HSE06 run on Sn3Si5GeC3 in Cm finished: energy of mixing ΔE_mix (reference states: SnGe2C and SnSi2C, both in space group R3m) = 18.71 meV atom⁻¹